{"compound": "tantalum nitride", "space_group": "P-62m", "system": "bound Ar–vacancy pair, with the vacancy on the Ta site,, most stable Ta vacancy site, Ar with 3 N and 1 Ta neighbors", "method": "r2SCAN", "remark": "not checked against measurements; the small cell strains the interstitial, raising its energy; includes the vacancy's move to another kind of site", "vacancy trapping energy of interstitial argon neglecting zero-point energy (positive when trapping is favorable) [eV]": 7.24, "interstitial Ar–vacancy binding energy including zero-point energy (positive = attractive) [eV]": 7.27}
{"compound": "WN", "space_group": "Pm-3m", "system": "Ar trapped at a vacancy of N, Ar next to 4 W and 8 N", "method": "PBEsol on rescaled r2SCAN geometries", "remark": "not checked against measurements; the lowest interstitial has a host atom off its site, which may take a high barrier to reach; in the undisturbed crystal it would dissolve less, bind to vacancies much more strongly and perhaps move faster; the small cell strains the interstitial, raising its energy", "vacancy trapping energy of interstitial argon neglecting zero-point energy (positive when trapping is favorable) [eV]": 3.63, "zero-point-corrected vacancy binding energy E_bind of interstitial Ar (ZPE from r2SCAN, positive when binding is favorable) [eV]": 3.63}
{"compound": "tantalum carbide", "space_group": "Fm-3m", "system": "bound Ar–vacancy pair, with the vacancy on the C site,, Ar coordinated by 6 Ta and 12 C", "method": "r2SCAN", "remark": "not checked against measurements; the small cell strains the interstitial, raising its energy", "vacancy trapping energy of interstitial argon neglecting zero-point energy (positive when trapping is favorable) [eV]": 4.96, "interstitial Ar–vacancy binding energy including zero-point energy (positive = attractive) [eV]": 4.97}